Simulation summary

Ga2Mg, (0001)-cut slab, t ≈ 10 Å, outermost Ga atoms replaced with In; HSE (remark: doubtful); vacuum work function: 4.14 eV